gaseous HfCl2(NEt2)⁺, singlet, rearranged, cation of: dichloro(diethylamido)hafnium by ωB97X-D3(BJ) => E_ZPE 3.857 eV
[Cu(H2O)6]²⁺ + C4H4O5²⁻ = [Cu(C4H4O5)(H2O)5] + H2O (aqueous), ligand, in any protonation state: L-malate by r2SCAN-D4/SMD//B3LYP-D4 with 12 explicit outer waters (remark: the same calculation in ωB97M-V/SMD missed its lab check; the method's mean absolute error on like measurements is 1.9 log units) => lg K for complex formation at 25 °C 9.2
single Bi atom adsorbed on a suspended 2H-WSe2 monolayer by HSE06 (remark: lacks dispersion, which matters here; not checked against measurements) => E_form of the neutral state, Bi-rich limit (μ_Bi = bulk Bi) 2.24 eV
boron-doped wurtzite Al0.75Sc0.25N (8.33% of cation sites), (0001)-oriented film at 0% biaxial strain, single Al32Sc12B4N48 special quasirandom structure by PBEsol (remark: the same calculation in HSE06 missed its lab check) => theoretical energy gap (counting any defect levels) 2.19 eV
cyclo[C(CHC)CHCHCHCH] surface species on iridium (111) by optB88-vdW//rev-vdW-DF2 (remark: the same calculation in rev-vdW-DF2 missed its lab check) => formation energy (reference species: CH4(g), H2(g)) 6.36 eV
Mg-doped layered hexagonal ZnO (50% of cation sites, layers held flat), epitaxially strained to the (0001) plane of the wurtzite phase at +3% biaxial strain, single Zn24Mg24O48 SQS by HSE06 on r2SCAN+rVV10 geometries (remark: not checked against measurements) => energy relative to the wurtzite film 56.5 meV per formula unit
coincidence interface of Al3Sc(111) with Ti-terminated TiN(111), domain-matched at 1:4 surface unit cells, 0° twist, TiN carrying strains of -3.4% and -3.4% by PBEsol (remark: not checked against measurements; an idealized interface; the partner is strained, as a thick film wouldn't be; its electronic or magnetic state is unsure) => work of separation for cohesive failure in the Al3Sc, leaving its interfacial layer bonded to the other side 2.85 J m-2
amorphous Si2N2O network, one Ne atom, saddle-point configuration at one model cell's migration bottleneck, inside a ring containing 7 Si, 6 N and 1 O, centre 1.86 Å from the nearest atom of the guest-free glass, minimum guest–host distance 2.14 Å (Ne–O) by r2SCAN+rVV10 (remark: a learned potential made the glass) => highest harmonic frequency of the guest (host atoms fixed) 450 cm-1, rigid-host harmonic frequency ω of guest mode 2 (in descending order of frequency) 280 cm-1
quartz (SiO2) (space group P3_221, trigonal), iridium-for-silicon substitution, total magnetic moment 2 μB for q = -3 and 1 μB for q = -4 by HSE06 (remark: the spin is unsure; an unsure charge correction) => (4-/3-) defect level above the top of the valence band 7.45 eV, (4-/3-) defect level below the bottom of the conduction band 0.37 eV
pristine TiN (100) facet, surface Ti atom (bonded to 5 N, and to C of the adsorbate; 0.1 Å below the adsorbate-free surface's top heavy atom) beside intact adsorbed GaMe3, surface concentration Γ = 0.86 nm⁻² by r2SCAN ΔSCF on r2SCAN+rVV10 geometries (remark: its lab check passed, but had no case like this; its calibration, in a metal, may not carry over) => Ti 2p3/2 binding energy (referenced to the Fermi level, calibrated to one measured line) 454.81 eV
rock salt GaN with In on 50% of the cation sites, stress-free, one quasi-random Ga24In24N48 cell by r2SCAN+rVV10 => mean q_B(Ga) 1.67 e, mean q_B(In) 1.67 e, mean q_B(N) -1.67 e
gaseous GaBr3 by r2SCAN+rVV10 => dimer formation energy from two monomers per dimer, negative if bound -0.98 eV
SiHF⁻ + I dissociation channel of electron attachment to an isolated SiHFI molecule by ωB97M-V//ωB97X-D3(BJ) (remark: not checked against measurements) => thermodynamic threshold energy at 0 K 1.07 eV
S at the Σ27 (115)[1-10] symmetric tilt grain boundary in fcc Cu, 1.0 solute atoms per nm² by r2SCAN (remark: this method missed its lab check; may depend on the cell's size) => impurity segregation energy at its preferred segregation site, relative to its preferred site in bulk copper (negative if bound) -0.35 eV
tetragonal polymorph of HfO2 (P42/nmc) with 6.25% of its cation sites taken by Gd and 6.25% by Nb, stress-free, Hf28Gd2Nb2O64 SQS supercell, one configuration by LDA (remark: not checked against measurements) => mean optical dielectric constant 5.29
the gas-phase dissociative ionization e⁻ + Mo(EtCp)H2 → MoH2⁺ (rearranged) + EtCp + 2 e⁻ by r2SCAN-D4//ωB97X-D3(BJ) (remark: not checked against measurements) => thermodynamic threshold energy at 0 K 10.53 eV